Relaxed structures from a DFT study of Ge on Si's site next to interstitial F in Si (Fd-3m)

They can include metastable forms and reference structures, such as a clean host or a free molecule. Learned potentials proposed many of the starting structures, and made any amorphous part.

A periodic cell (FGeSi215, net moment 1 μB), relaxed in HSE06:
217
Lattice="16.3327 0 0 0 0 16.3327 0 -16.3327 0" pbc="T T T"
Si 6.128 -15.651 0.681
Si 0.727 -15.638 0.705
Si 11.553 -15.615 0.696
Si 3.42 -12.92 0.691
Si 8.839 -12.923 0.686
Si 14.305 -12.884 0.705
Si 0.691 -10.191 0.691
Si 6.126 -10.201 0.683
Si 11.567 -10.201 0.682
Si 3.41 -7.485 0.683
Si 8.847 -7.482 0.68
Si 14.293 -7.483 0.681
Si 0.688 -4.771 0.686
Si 6.129 -4.764 0.68
Si 11.576 -4.764 0.674
Si 14.329 -2.058 0.696
Si 3.41 -2.044 0.682
Si 8.847 -2.035 0.674
Si 4.771 -14.291 2.047
Si 15.652 -14.292 2.041
Si 2.044 -11.566 2.045
Si 7.481 -11.563 2.044
Si 4.765 -8.846 2.045
Si 10.206 -8.842 2.043
Si 15.652 -8.84 2.047
Si 2.048 -6.13 2.044
Si 7.489 -6.122 2.042
Si 12.931 -6.123 2.042
Si 4.769 -3.405 2.043
Si 10.216 -3.394 2.033
Si 7.488 -0.68 2.042
Si 12.938 -0.673 2.047
Si 10.189 -14.277 2.06
Si 12.925 -11.549 2.06
Si 15.667 -3.422 2.06
Si 2.062 -0.686 2.06
Si 3.415 -15.652 3.413
Si 14.293 -15.651 3.411
Si 8.837 -15.649 3.412
Si 0.681 -12.93 3.402
Si 6.125 -12.928 3.407
Si 11.564 -12.923 3.41
Si 3.404 -10.207 3.407
Si 8.846 -10.205 3.403
Si 14.291 -10.196 3.413
Si 0.683 -7.486 3.407
Si 6.127 -7.484 3.403
Si 11.57 -7.482 3.402
Si 3.406 -4.765 3.403
Si 8.854 -4.757 3.396
Si 14.294 -4.774 3.412
Si 0.688 -2.047 3.41
Si 6.129 -2.041 3.402
Si 11.576 -2.035 3.402
Si 2.043 -14.291 4.763
Si 7.478 -14.29 4.771
Si 12.93 -14.286 4.764
Si 4.762 -11.569 4.768
Si 10.205 -11.563 4.768
Si 15.653 -11.568 4.763
Si 2.042 -8.849 4.768
Si 7.485 -8.846 4.764
Si 12.928 -8.84 4.767
Si 4.765 -6.126 4.764
Si 10.208 -6.122 4.76
Si 15.653 -6.133 4.771
Si 2.048 -3.406 4.768
Si 7.489 -3.403 4.76
Si 12.931 -3.403 4.761
Si 4.771 -0.683 4.767
Si 10.208 -0.68 4.761
Si 15.657 -0.681 4.764
Si 0.684 -15.653 6.124
Si 6.119 -15.652 6.13
Si 11.568 -15.651 6.121
Si 3.399 -12.932 6.129
Si 8.842 -12.928 6.124
Si 14.29 -12.927 6.124
Si 0.679 -10.211 6.129
Si 6.123 -10.208 6.126
Si 11.566 -10.201 6.124
Si 3.403 -7.488 6.126
Si 8.846 -7.484 6.122
Si 14.291 -7.492 6.13
Si 0.683 -4.769 6.124
Si 6.127 -4.765 6.122
Si 11.57 -4.764 6.121
Si 3.41 -2.045 6.124
Si 8.847 -2.041 6.121
Si 14.293 -2.043 6.121
Si 4.758 -14.292 7.491
Si 10.202 -14.291 7.479
Si 15.651 -14.293 7.48
Si 2.038 -11.573 7.492
Si 7.481 -11.569 7.487
Si 12.928 -11.563 7.479
Si 15.652 -8.853 7.491
Si 4.761 -8.849 7.488
Si 10.204 -8.846 7.484
Si 2.042 -6.13 7.487
Si 7.485 -6.126 7.484
Si 12.928 -6.129 7.478
Si 4.765 -3.407 7.484
Si 10.206 -3.405 7.48
Si 15.652 -3.409 7.479
Si 2.048 -0.683 7.479
Si 7.482 -0.683 7.478
Si 12.929 -0.682 7.48
Si 8.836 -15.652 8.835
Si 14.291 -15.653 8.839
Si 6.12 -12.932 8.85
Si 11.559 -12.92 8.829
Si 8.842 -10.207 8.846
Si 0.679 -7.491 8.85
Si 6.123 -7.488 8.846
Si 11.566 -7.485 8.84
Si 3.404 -4.769 8.846
Si 8.846 -4.765 8.844
Si 14.291 -4.775 8.835
Si 0.691 -2.052 8.829
Si 6.126 -2.045 8.84
Si 11.567 -2.044 8.84
Si 3.399 -15.659 8.85
Si 0.672 -12.939 8.853
Si 3.399 -10.212 8.851
Si 14.285 -10.212 8.85
Si 2.036 -14.296 10.214
Si 7.486 -14.291 10.206
Si 12.916 -14.283 10.179
Si 4.758 -11.573 10.211
Si 10.205 -11.566 10.205
Si 15.648 -11.575 10.214
Si 2.038 -8.853 10.211
Si 7.481 -8.849 10.208
Si 12.928 -8.84 10.202
Si 4.762 -6.13 10.208
Si 10.205 -6.13 10.201
Si 15.653 -6.125 10.206
Si 2.044 -3.406 10.205
Si 7.481 -3.406 10.201
Si 12.925 -3.422 10.187
Si 4.77 -0.683 10.202
Si 10.189 -0.686 10.187
Si 15.661 -0.695 10.179
Si 11.544 -15.638 11.522
Si 14.305 -2.067 11.522
Si 0.684 -15.698 11.565
Si 6.126 -15.653 11.565
Si 3.396 -12.939 11.577
Si 8.848 -12.93 11.568
Si 14.246 -12.927 11.565
Si 0.672 -10.215 11.577
Si 6.12 -10.211 11.57
Si 11.559 -10.191 11.558
Si 3.399 -7.491 11.57
Si 8.842 -7.486 11.566
Si 14.29 -7.485 11.565
Si 0.681 -4.763 11.568
Si 6.125 -4.769 11.566
Si 11.564 -4.771 11.561
Si 3.42 -2.052 11.558
Si 8.839 -2.047 11.561
Si 12.905 -0.706 12.804
Si 4.769 -14.293 12.931
Si 10.208 -14.292 12.93
Ge 15.634 -14.309 12.948
Si 2.036 -11.575 12.934
Si 7.486 -11.568 12.929
Si 12.916 -11.54 12.921
Si 4.758 -8.853 12.93
Si 10.202 -8.84 12.93
Si 15.651 -8.841 12.931
Si 2.043 -6.125 12.929
Si 7.478 -6.133 12.929
Si 12.93 -6.126 12.925
Si 4.771 -3.409 12.93
Si 10.189 -3.422 12.915
Si 15.652 -3.403 12.93
Si 2.071 -0.695 12.921
Si 7.485 -0.681 12.925
Si 3.41 -15.653 14.291
Si 8.839 -15.651 14.289
Si 0.684 -12.927 14.336
Si 6.126 -12.927 14.292
Si 11.544 -12.884 14.277
Si 3.399 -10.212 14.297
Si 8.836 -10.196 14.291
Si 14.291 -10.2 14.291
Si 0.684 -7.485 14.292
Si 6.119 -7.492 14.291
Si 11.568 -7.483 14.289
Si 3.415 -4.775 14.291
Si 8.837 -4.774 14.288
Si 14.293 -4.772 14.289
Si 0.727 -2.067 14.277
Si 11.553 -2.058 14.253
Si 6.128 -2.043 14.289
Si 14.073 -15.87 14.509
F 13.068 -0.543 15.514
Si 12.938 -3.408 15.644
Si 10.203 -0.673 15.644
Si 2.071 -14.283 15.666
Si 7.485 -14.286 15.652
Si 12.905 -14.165 15.677
Si 4.77 -11.563 15.654
Si 10.189 -11.549 15.657
Si 15.661 -11.54 15.666
Si 2.048 -8.84 15.654
Si 7.482 -8.84 15.654
Si 12.929 -8.841 15.653
Si 4.771 -6.129 15.654
Si 10.208 -6.123 15.651
Si 15.657 -6.126 15.652
Si 2.062 -3.422 15.657
Si 7.488 -3.403 15.651
Si 4.769 -0.682 15.653
Si 15.778 -0.706 15.677
